Computed values

MACE-MPA-0+D3(BJ) (machine-learned potential) run on AlGaN2 (P3m1), +1.2% uniaxial strain along [0001] finished: strain energy = 1.741 meV/atom, σ_uniaxial (tensile > 0) = 4.252 GPa
DFT (r2SCAN) run on BaS4Ti (C2/c, No. 15), biaxial ε∥ = +2%, (100) plane finished: strain energy = 5.009 meV/atom, mean biaxial stress (tension positive) = 1.487 GPa
CHGNet 0.3.0 (machine-learned potential) run on FO4SeTl3 (I4/mcm, No. 140), uniaxial strain ∥ [001]: +2.4%, transverse dimensions constant finished: strain energy = 1.302 meV/atom, σ_uniaxial (tensile > 0) = 0.922 GPa
DFT (r2SCAN) run on Ca2O4Sn (Pbam, No. 55), biaxial ε∥ = +2%, (100) plane finished: strain energy = 8.102 meV/atom, mean biaxial stress (tension positive) = 5.117 GPa